Calculated properties

[hybrid DFT (HSE06)] BaAgCuS2 in Cmme: volume = 22.2 Å³/atom